DFT results

Br4InOTa in C2 by r²SCAN+rVV10 → calculated electronic band gap 1.05 eV